First-principles data

formula; symmetry; case; theory; result
BaRh2Sn2; I4/mmm, #139; -; PBEsol+DMFT; "maximum dynamically screened moment of a d shell in the paramagnetic state 0.046 μB; largest instantaneous d-shell magnetic moment 1.144 μB; quasiparticle mass renormalisation 1.067"
Nb2CuAl; I4/mmm, #139; -; PBEsol+DMFT; "maximum dynamically screened moment of a d shell in the paramagnetic state 0.086 μB; largest instantaneous d-shell magnetic moment 1.743 μB; quasiparticle mass renormalisation 1.102"
AgNi2InSb; P3m1, #156; on the lattice of CoNi2InSb; PBEsol+DMFT; "maximum dynamically screened moment of a d shell in the paramagnetic state 0.034 μB; largest instantaneous d-shell magnetic moment 0.925 μB; quasiparticle mass renormalisation 1.159"
LiYPdSn; F-43m, #216; -; PBEsol+DMFT; "maximum dynamically screened moment of a d shell in the paramagnetic state 0.000 μB; largest instantaneous d-shell magnetic moment 0.736 μB"
VMoS3Se; P1, #1; -; PBEsol+DMFT; "maximum dynamically screened moment of a d shell in the paramagnetic state 0.273 μB; largest instantaneous d-shell magnetic moment 1.804 μB; quasiparticle mass renormalisation 1.220"
Mo2CoPt5; Amm2, #38; -; PBEsol+DMFT; "maximum dynamically screened moment of a d shell in the paramagnetic state 0.876 μB; largest instantaneous d-shell magnetic moment 1.810 μB; quasiparticle mass renormalisation 1.592"
NbWS2Te2; P3m1, #156; -; PBEsol+DMFT; "maximum dynamically screened moment of a d shell in the paramagnetic state 0.299 μB; largest instantaneous d-shell magnetic moment 1.727 μB; quasiparticle mass renormalisation 1.163"
TiWZn4; F-43m, #216; -; PBEsol+DMFT; "maximum dynamically screened moment of a d shell in the paramagnetic state 0.126 μB; largest instantaneous d-shell magnetic moment 1.679 μB; quasiparticle mass renormalisation 1.037"